DFT results

InGaZnO₄ in a low-density amorphous state at 5.53 g/cm³, In atom (with a share of the trapped electrons; neighbours O at 2.14, 2.14, 2.31 and 2.58 Å; H at 2.31 Å; nearest metal Zn at 2.60 Å; 2.27 Å from the defect) at an O vacancy holding one H (charge -1; as H on metal; the missing O was bonded to 1 In and 2 Ga; nearest metals Ga at 1.6 Å, In at 2.3 Å, Ga at 2.6 Å, Zn at 3.5 Å and Ga at 3.5 Å) / r2SCAN meta-GGA (remark: not checked against measurements; a learned potential made the glass; metals trap two of the electrons, and in HSE06 such forms are almost never as stable as charge +1; includes a lasting rearrangement of the glass; without the cell's charged background, about 0.2 eV higher per unit of positive charge; with the core hole its sign may differ) / initial-state In 1s binding-energy shift (relative to its element's mean in the defect-free film): 0.05 eV / initial-state In 1s binding-energy shift (relative to the same atom without the defect): 0.10 eV